Compound	Symmetry	System	Method	Remark	γ_surf [J m⁻²]
(010)-oriented Ca₂Ni₇P₄ surface	Pmn2₁	non-spin-polarized	DFT-r2SCAN	-	1.41
(211)-oriented sillenite-type Bi₁₂AlO₂₀ surface	-	-	r2SCAN+rVV10	-	0.66
(001)-oriented Ge₅Te₆ surface	Pm	-	r2SCAN+rVV10	-	0.16
(210)-oriented Ta₂Au surface	P4₂/mnm	-	DFT-r2SCAN	-	2.45
(011̄2)-oriented NaSr₃IrO₆ surface	R3̄c	-	DFT-r2SCAN	-	1.13
(203̄)-oriented Pd₅Si surface	C2/m	-	DFT-r2SCAN	perhaps lowered by a distortion	1.56
Y6C2N	C2/m	(20-1) surface	r2SCAN+rVV10	-	0.99
(011̄2)-oriented LiNbO3-type lithium tantalate surface	-	-	DFT-r2SCAN	-	1.07
(110)-oriented Cs₂HgSbBr₆ surface	Fm3̄m	-	r2SCAN+rVV10	-	0.17
(101)-oriented ZnBe₂S₃ surface	Cc	-	DFT-r2SCAN	-	0.62
(001)-oriented SiTeS surface	C2/m	-	DFT-r2SCAN	-	0.04
(151)-oriented LiMg₃Zn surface	Cmcm	-	DFT-r2SCAN	-	0.77
(001)-oriented V₅AlC₂ surface	Immm	-	DFT-r2SCAN	-	2.35
TlAlF4	C2/c	(100) surface	DFT-r2SCAN	-	0.21
TiSnO4	Cmmm	(110) surface	r2SCAN+rVV10	-	1.45
(110)-oriented monoclinic Gd₂MoO₆ surface	-	-	r2SCAN+U	-	0.90
(301)-oriented orthorhombic gadolinium chromite surface	-	-	r2SCAN+U	may be polar	1.82
(100)-oriented ordered Hg₀.₅Zn₀.₅Te surface	I4̄2d	-	r2SCAN+rVV10	-	0.39
Ba2Bi3	Immm	(130) surface	r2SCAN+rVV10	-	0.55
(101̄7)-oriented KDyTe₂ surface	R3̄m	-	DFT-r2SCAN	-	0.36
(131)-oriented NbMo₅ surface	Cmmm	-	r2SCAN+rVV10	-	3.29
La3YO	Pm-3m	(110) surface	r2SCAN+rVV10	perhaps lowered by a distortion	1.12
(110)-oriented MnCo₃Ga₄ surface	P4/mmm	-	DFT-r2SCAN	-	1.44
WO3	P4/nmm	(001) surface	DFT-r2SCAN	-	0.39
(103)-oriented BaMgTe₂ surface	Pnma	-	r2SCAN+rVV10	-	0.51
NdMg4Ga2	P42/mnm	(221) surface	DFT-r2SCAN	-	0.87
(101̄4)-oriented Mn₃Co₃Ga₂ surface	R3m	-	DFT-r2SCAN	-	2.13
(401̄)-oriented In₃Te₂Se₂ surface	C2/m	-	r2SCAN+rVV10	-	0.36
(001)-oriented Tl₈S₃Cl₂ surface	C2/m	-	r2SCAN+rVV10	-	0.30
(121)-oriented ordered NiSn₀.₂₅Ge₀.₇₅ surface	Imm2	non-spin-polarized	DFT-r2SCAN	-	1.18
Ti3SnO8	P2	(021) surface	r2SCAN+rVV10	-	1.52
(112̄0)-oriented ordered Mg₀.₁₂₅Zn₀.₈₇₅O surface	P3m1	-	r2SCAN+rVV10	-	1.40